Computed values

HSE run on V_O with 2 added H near the a-HfO2/a-InGaZn4O7 interface, d_int = 0.6 Å (in a-InGaZn4O7, from interface #1) (remark: one site in one model; one charge is only metastable; this method missed its lab check) finished: transition level above valence band of amorphous InGaZn4O7 (+2/+1) = 4.77 eV